Calculations on an O atom (bonded to 1 In and 2 Ga; to 2 In and 2 Ga without the defect; 2.54 Å from the defect) at an O vacancy holding two H (charge 0; as two H on metals; the missing O was bonded to 3 In and 1 Ga; nearest metals In at 1.9 Å, In at 2.1 Å, Ga at 2.4 Å, In at 2.5 Å and In at 3.9 Å) in a-In-Ga-O (cation ratio In:Ga = 1:1) with LAK on r2SCAN geometries (remark: such values missed their lab check; a learned potential made the glass) yield an oxygen-17 quadrupolar coupling C_Q of -3.90 MHz.
With CCSD(T)//ωB97X-D3(BJ), we obtain for the gas-phase dissociative electron attachment e⁻ + GaPhCl2 → GaCl2 + Ph⁻ (remark: not checked against measurements) a thermochemical threshold at 0 K of 2.67 eV.
Calculations on an O atom (neighbours Zn at 1.92 Å (which has 4 O), Zn at 2.01 Å (4 O), In at 2.22 Å (5 O), In at 2.27 Å (6 O)) in a-In-Zn-O (cation ratio In:Zn = 1:1) (melt-quench model no. 7, without defects) with r2SCAN ΔSCF (remark: not checked against measurements; a learned potential made the glass) yield an O 1s BE shift vs. mean O BE of the defect-free film of -0.21 eV.
Calculations on the dissociation of SiCl3N(C(CH3)(NCH3))(CH3)* into Me-amd* and SiCl3* on Co/Si-terminated CoSi2(110) (Me-amd: N,N'-dimethylacetamidinate) with RPBE//rev-vdW-DF2 (remark: not checked against measurements; a lower, chelated state may have been missed) yield a ΔrE for separately adsorbed species of -1.06 eV.
With TASK, we obtain for H interstitial in the interfacial region of HfO2 on In-terminated (001) InAs (6.2 Å into the InAs from interface 1, the upper cation-terminated (001) face of InAs against HfO2, bonded to 1 As at charge +1, bonded to 1 In at charge -1) (remark: one site in one model; one charge is only metastable; the same calculation in HSE06 missed its lab check) an Et − Ev (+1/0), InAs of 1.17 eV.
With r2SCAN ΔSCF on r2SCAN+rVV10 geometries, we obtain for a C atom (in C6H16NSi; bonded to 3 H and C; one of 4 alike) of reacted SiH3(NiPr2) (split into C6H16NSi (on O) and H (on Si)) on dehydrated amorphous SiO2 with strained, exposed Si sites and 1.4 free OH/nm² (coverage = 0.69/nm2) (remark: not checked against measurements; one small patch, and a learned potential made the glass; the surface is metastable, as it has a lower form; other products may be lower) a C 1s binding energy minus that of C bonded to 3 H and C in gaseous SiH3(NiPr2) of -0.24 eV and a C 1s chemical shift in the initial-state approximation, referenced to carbon bonded to 3 H and one C in the free SiH3(NiPr2) molecule of 0.43 eV.
With r2SCAN+rVV10, we obtain for the reaction Hf* + 4 F* + 4 C2H6(g) → Hf vacancy + Hf(C2H5)4(g) + 4 HF(g) at a top Hf atom (originally bonded to 6 F) on glassy HfOF2 (surface unit cell of 1.39 nm²) (remark: this method missed its lab check on which materials etch; one site of one small amorphous model) an energy of the overall reaction per atom removed of 13.10 eV.
Calculations on gaseous Mo(CH3O)3F3 with ωB97X-V yield a net dipole moment of 3.32 D.